Calculated properties

formula & case & method & remark & result \\
\hline
amorphous Ta₂O₅ with an areal OH density of 4.7 groups/nm² & reaction O-Zr(NMe2)3* + H2O → O-Zr(NMe2)2(OH)* + HNMe2 (co-reactant's ligand exchange; following O-H* + Zr(NMe2)4 → O-Zr(NMe2)3* + HNMe2; the grafted Zr is bonded to two O and one OH of the surface), periodic surface cell, 1.27 nm² & RPBE//r2SCAN+rVV10 & r2SCAN+rVV10 missed its lab check on barriers; a higher saddle may lie on the way; one patch of a glass that a learned potential made; the reference surface relaxed to a lower form; the starting fragment isn't quite the equation's & forward reaction barrier from the adsorbed state 0.95 eV; relative energy of the transition state (zero = separated reactants) 0.49 eV \\
initially bare hexagonal La2O3(0001), after adsorbing 5.8 HF per nm² & reaction HF(g) → HF(surface, split or whole), 1.20 nm² cell & rev-vdW-DF2//r2SCAN+rVV10 & not checked against measurements; a rebuilt layer, which a real surface needn't reach & mean ΔE_rxn from zero up to this coverage -2.33 eV; average ΔE of reaction over the coverage range from 3.3 per nm² to the present coverage -2.55 eV \\